Bi2WO4(TeO3)2 in C2/c, O_i; DFT-HSE06 (remark: further charges may be stable); transition level above valence band (0/-2) 1.92 eV; transition level below conduction band (0/-2) 1.99 eV
hexagonal K2SiF6 in P63mc, (10-10) surface, ending in half a plane of K over F, from the bulk band edges; DFT-r2SCAN; ionization energy 7.69 eV
rubidium cadmium chloride in Pnma, V_Cl, Wyck. 4c, x/a = 0.33, y/b = 0.25, z/c = 0.5; DD-RSH-CAM; transition level above valence band (+1/-1) 5.11 eV; transition level below conduction band (+1/-1) 1.94 eV
GeNF in Cmc21, (010) slab, top layer F, then Ge; r2SCAN+rVV10; surface energy 0.23 J/m2
Ca5Ga2N4 in Cmce, (010) slab, top layer a half-occupied layer of N, then a half-occupied layer of Ca, a half-occupied layer of Ca, a half-occupied layer of N and Ca; DFT-r2SCAN; outer atoms move out from slab middle (N) -0.44 Å
TiFe6Ge6 in P6/mmm, isolated As impurity; DFT-r2SCAN (remark: it replaces Ge); heat of solution at saturation 0.53 eV; change of volume 1.6 Å³ per solute atom
Ta2PdS6 in C2/m; r2SCAN+rVV10; nearest neighbours (Pd–S) 2.33 Å; nearest neighbours (Ta–S) 2.48 Å
Rb2TbYO4 in P-3m1, Zr_Y, at the allowed chemical potentials that minimize its formation energy; r2SCAN with HSE06 band edges (remark: further charges may be stable); formation energy with Fermi level at valence band top (charge +1) -3.23 eV; formation energy with Fermi level at valence band top (charge 0) 1.22 eV